Within DFT-r2SCAN, an O atom (bonded to 2 In and 1 Zn; 3.12 Å from the defect) at interstitial H (charge -1; as a hydroxyl; nearest metals Zn at 2.4 Å, In at 2.6 Å, In at 3.0 Å, Ga at 3.2 Å and Ga at 3.2 Å) in InGaZnO4 (amorphous, low density, 5.24 g/cm³) (remark: such values missed their lab check; a learned potential made the glass; metals trap two of the electrons, and in HSE06 such forms are almost never as stable as charge +1; includes a lasting rearrangement of the glass) is found to have a ¹⁷O QCC (C_Q) of 4.37 MHz and an electric-field-gradient (EFG) asymmetry η of 0.55.